RuCoNbSc (space group P4mm, No. 99) by r2SCAN+SOC => μ_orb of Ru (spins ∥ a) 0.000 μ_B
IrPTe (space group Pbca, No. 61) by r2SCAN+SOC (remark: The undoped crystal's own electrons and holes change the coefficient by 10 μV/K or more up to 10¹⁸ per cm³ at 900 K, and the second set's often at heavier doping and lower temperature too. Those values hang on the gap, and on giving electrons and holes the same relaxation time. r2SCAN usually makes a gap too narrow. HSE06 gives these bands a gap of 1.54 eV) => undoped thermopower at 900 K with ∇T along a 37 μV/K
GaP3O9 (space group P21/c, No. 14), at 600 K by DFT-r2SCAN => lattice contribution to the thermal conductivity 1.6 W m-1 K-1, lattice contribution to thermal conductivity in the isotopically pure limit 1.6 W m-1 K-1, lattice thermal conductivity at a grain size of 100 nm 1.5 W m-1 K-1, lattice thermal diffusivity 0.68 mm²/s, Cv-weighted anharmonic phonon linewidth as % of frequency 3.3
HfO2 (space group Pca21), Ni on Hf's site, in the growth that favours it most by r2SCAN with HSE06 band edges (remark: further charges may be stable) => formation energy (charge -4, Fermi level at VBM) 16.32 eV
α-GaPO4 (space group P3121), at 600 K by DFT-r2SCAN => lattice contribution to the thermal conductivity parallel to a 2.1 W m-1 K-1, LTC along the b-axis 2.1 W m-1 K-1, lattice thermal conductivity along the c axis 3.7 W m-1 K-1
IrMg2Sc3 (space group Cmmm, No. 65) by DFT-r2SCAN => Bader partial charge averaged over Mg sites -0.13 e
YCoIr2Ga4 (space group R-3m) by DFT-r2SCAN => iridium electric field gradient (Vzz) -1.50 ×10²¹ V/m², electric field gradient asymmetry η at the iridium nucleus 0.52, magnitude of CQ(Ir) 29.7 MHz, maximum iridium nuclear quadrupole resonance (NQR) frequency 15.5 MHz
Sn4Au2Pt (space group C2/m, No. 12), Mössbauer signal from 197Au nuclei by DFT-r2SCAN => quadrupole splitting ΔEQ of Au -1.22 mm/s, gold electric field gradient (Vzz) -11.3 ×10²¹ V/m², electric field gradient asymmetry η at the gold nucleus 0.31